Formula  Space group  Functional  Remark  Highest Γ-point phonon frequency [cm⁻¹]
AlPt5P  P4/mmm  PBEsol  without LO-TO splitting  363
HfTaAsP  P-6m2  PBEsol  without LO-TO splitting  414